transition-state theory on r²SCAN+rVV10 (no better than guessing on published processes) gives the initial uptake of (2,4-dimethylpentadienyl)(ethylcyclopentadienyl)ruthenium with no inhibitor on Cu₂O(100) representing native copper oxide (bridging OH density 5.6 nm⁻²) versus a-SiO₂ (OH density 4.1 nm⁻²) (gas-phase precursor at a pressure of 10 Pa) (remark: this method missed its lab check on sticking probabilities; first steps on ideal surfaces, not a film's selectivity; one patch of a glass that a learned potential made; the limits are for a further step that takes 1 s or no time; the slab has a lower form; this approach missed its lab check on selectivity; uptake on SiO2 is rough; uptake on oxidised Cu may be too low) a lower limit of log10 of the uptake rate on oxidised Cu over that on SiO2 (150 °C) of -6.5 and a upper limit of log10 of the uptake rate on oxidised Cu over that on SiO2 (150 °C) of 1.2.
r²SCAN+rVV10 with HSE06 band edges gives In-site B in ZB InP (each chemical potential set to the energy per atom of the pure element) (remark: not checked against measurements) a formation energy with Fermi level in mid gap of 1.76 eV and a most stable charge with Fermi level in mid gap of 0.00 e.
HSE06 (relaxed in HSE06) gives N on O's site in amorphous In2O3 (at an O site originally bonded to In at 2.02 Å, In at 2.10 Å, In at 2.16 Å) (remark: a learned potential made the glass; not checked against measurements, and a related check on crystals missed; one site in one model) a reaction energy of filling the O vacancy (negative if favourable) (from ½N2, charge +2 when empty and -1 when filled, Fermi level at the conduction band minimum) of 2.63 eV.
optB88-vdW//rev-vdW-DF2 gives Cp adsorbed on Al/Ni-terminated NiAl(110) precovered with 6.4 Al(CH3) per nm² (in-plane cell area 0.94 nm²) (remark: the same calculation in rev-vdW-DF2 missed its lab check on clean surfaces; it binds differently on the clean surface) a change in adsorption energy from the clean surface (positive if weaker) of 1.46 eV.